La4RuGa2 (space group P1) by GGA-PBEsol => cell parameter a 7.148 Å, unit cell dimension b 7.720 Å, c 7.765 Å
tetragonal Zr2Sn (space group P4/nmm, No. 129), Bi_{Sn} defect, on 1 of 8 sublattice sites by r²SCAN => cell parameter a 4.137 Å, c 8.100 Å, average bond length at the dopant site (9 nearest neighbors) 3.052 Å, relative variation of the volume per atom 0.471 %
WO3 (space group Pm-3m), Re substituting for W, 25% Re by r²SCAN => cell parameter a 3.784 Å, average bond length at the dopant site (6 nearest neighbors) 1.867 Å, relative variation of the volume per atom -0.959 %
monoclinic SrWO4 (space group C2/c, No. 15), Ti_{W} defect, on 1 of 4 sublattice sites by HSE => cell parameter a 5.458 Å, c 12.04 Å, average bond length at the dopant site (4 nearest neighbors) 1.837 Å, relative variation of the volume per atom 0.731 %
2H-WTe2 (space group P63/mmc), Se substituting for W, 12.5% Se by r²SCAN+rVV10 => cell parameter a 3.546 Å, c 14.94 Å, average bond length at the dopant site (6 nearest neighbors) 2.951 Å, relative variation of the volume per atom 6.069 %
tetragonal LaIrAl6 (space group P4/mmm, No. 123), Ba_{La} defect, on 1 of 4 sublattice sites by r²SCAN => cell parameter a 4.310 Å, c 8.465 Å, average bond length at the dopant site (16 nearest neighbors) 3.468 Å, relative variation of the volume per atom 1.386 %
tetragonal Pt3NiAl4 (space group P4/mmm, No. 123), Cu_{Pt} defect (14-fold site), on 1 of 12 sublattice sites by r²SCAN => cell parameter a 5.885 Å, c 3.165 Å, average bond length at the dopant site (14 nearest neighbors) 2.792 Å, relative variation of the volume per atom -0.509 %
monoclinic GaS (space group C2/m, No. 12) by r²SCAN+D3(BJ) => cell parameter a 15.96 Å, unit cell dimension b 3.577 Å, c 9.373 Å, mass density 3.904 g/cm³, mean distance to the closest neighbouring atom 2.330 Å, β (conventional cell) 103.8 °; vs measured: GaS (hexagonal (lamellar), P63/mmc): density = 3.86 g/cm³
HfTiC2 (space group R3m), N substituting for C (site 8 of 8), 12.5% N by r²SCAN => cell parameter a 3.178 Å, c 61.74 Å, average bond length at the dopant site (6 nearest neighbors) 2.303 Å, relative variation of the volume per atom -0.747 %
tetragonal Sr2NiBiO6 (space group I4/mmm, No. 139) by r²SCAN => cell parameter a 5.656 Å, c 8.006 Å, mass density 6.988 g/cm³, mean distance to the closest neighbouring atom 2.107 Å, avg. distance from Sr to its 12 NNs 2.831 Å
tetragonal CaHfIr (space group P4/nmm, No. 129), Nb_{Hf} defect, on 1 of 8 sublattice sites by r²SCAN => cell parameter a 4.508 Å, c 7.171 Å, average bond length at the dopant site (4 nearest neighbors) 2.573 Å, relative variation of the volume per atom -0.520 %
monoclinic Ge5Si (space group P2_1, No. 4) by r²SCAN => cell parameter a 3.962 Å, unit cell dimension b 6.553 Å, c 10.48 Å
Pd7InSb2As2 (space group C2/m) by r²SCAN => cell parameter a 5.531 Å, unit cell dimension b 5.529 Å, c 15.45 Å, mass density 8.955 g/cm³, mean distance to the closest neighbouring atom 2.536 Å, β (conventional cell) 100.3 °
trigonal NbGaF6 (space group P312, No. 149) by GGA-PBEsol => cell parameter a 5.616 Å, c 5.453 Å
TaMoNiAl (space group F-43m), Re substituting for Mo, 25% Re by r²SCAN => cell parameter a 6.157 Å, average bond length at the dopant site (8 nearest neighbors) 2.658 Å, relative variation of the volume per atom -0.429 %
triclinic SnGe5S3Te3 (space group P1, No. 1) by GGA-PBEsol => cell parameter a 4.098 Å, unit cell dimension b 6.811 Å, c 10.95 Å
cubic NaPbIrH6 (space group F-43m, No. 216), Bi_{Pb} defect, on 1 of 4 sublattice sites by r²SCAN => cell parameter a 7.405 Å, average bond length at the dopant site (12 nearest neighbors) 2.591 Å, relative variation of the volume per atom -1.056 %
cubic Ti3Cu (space group Pm-3m, No. 221) by r²SCAN => cell parameter a 3.963 Å
rhombohedral Cs3Ag3P2 (space group R-3m, No. 166) by r²SCAN => cell parameter a 6.394 Å, c 21.60 Å
cubic Ca2NH (space group Fd-3m, No. 227) by r²SCAN => cell parameter a 10.06 Å; vs measured: a = 10.13 Å (rocksalt-based)
triclinic BaAg2SnS3Se (space group P1, No. 1) by GGA-PBEsol => cell parameter a 6.363 Å, unit cell dimension b 6.403 Å, c 6.440 Å, mass density 5.378 g/cm³, mean distance to the closest neighbouring atom 2.538 Å, avg. distance from S to its 2 NNs 2.425 Å
Pd4Ag5 (space group I4/mmm) by r²SCAN => cell parameter a 8.511 Å, c 4.022 Å, mass density 11.00 g/cm³, mean distance to the closest neighbouring atom 2.819 Å, avg. distance from Ag to its 12 NNs 2.843 Å
monoclinic Ga4Al2N5P (space group Cm, No. 8) by r²SCAN => cell parameter a 12.13 Å, unit cell dimension b 3.270 Å, c 7.764 Å
tetragonal Cs3IrO4 (space group I4/mmm, No. 139), S_{O} defect, on 1 of 16 sublattice sites by r²SCAN => cell parameter a 6.944 Å, c 7.976 Å, ⟨d_NN⟩ at the dopant site 2.308 Å, relative variation of the volume per atom 4.968 %
BaAg, (010)-oriented slab, ~10 Å thick by GGA-PBEsol => cell parameter a 6.528 Å, unit cell dimension b 8.571 Å, mean distance to the closest neighbouring atom 3.081 Å, geometric thickness (center to center of the outermost atoms) 7.424 Å
tetragonal ordered Mg0.25Cd0.5Hg0.25S (space group I-42m, No. 121), Ag_{Mg} defect, on 1 of 4 sublattice sites by r²SCAN => cell parameter a 5.797 Å, c 11.82 Å, average bond length at the dopant site (4 nearest neighbors) 2.500 Å, relative variation of the volume per atom 0.101 %
tetragonal SrMgGaGe2 (space group I-4m2, No. 119) by r²SCAN => cell parameter a 4.326 Å, c 11.96 Å
monoclinic TlGe3SbTe5 (space group Cm, No. 8), I_{Te} defect (site 3 of 5), on 1 of 15 sublattice sites by r²SCAN => cell parameter a 7.434 Å, unit cell dimension b 4.246 Å, c 19.38 Å, average bond length at the dopant site (6 nearest neighbors) 3.231 Å, relative variation of the volume per atom 0.457 %
monoclinic La2Ir2Cu (space group C2/m, No. 12) by r²SCAN => cell parameter a 9.544 Å, unit cell dimension b 5.823 Å, c 4.308 Å
trigonal CV2 (space group P-3m1, No. 164) by r²SCAN => cell parameter a 2.877 Å, c 4.501 Å; vs measured: a = 2.9, c = 4.587 Å (Mo2C type)
monoclinic MgHfTi2O7 (space group C2, No. 5) by HSE => cell parameter a 6.340 Å, unit cell dimension b 8.836 Å, c 5.179 Å
cubic TiNbFe4 (space group F-43m, No. 216), Os_{Fe} defect, on 1 of 16 sublattice sites by r²SCAN (remark: doubtful) => cell parameter a 6.885 Å, average bond length at the dopant site (6 nearest neighbors) 2.493 Å, relative variation of the volume per atom 1.247 %